Q: What does r²SCAN+rVV10 give for monoclinic NiAu2Sn4 in C2/m, #12?
A: The formation enthalpy is -0.17 eV/atom.

Task: estimate the SevenNet-0 (machine-learned potential) result for rhombohedral Zr2Nb2CN3 in R3m, #160.
Answer: formation enthalpy -1.19 eV/atom

Task: estimate the r²SCAN+rVV10 result for monoclinic Hf2ZrNi3PdAs4 in Cm, #8.
Answer: formation enthalpy -0.77 eV/atom

Q: What does LDA give for ZrWSi in Pnma (remark: doubtful: it includes the strain energy of another functional's geometry)?
A: The formation enthalpy is -0.69 eV/atom.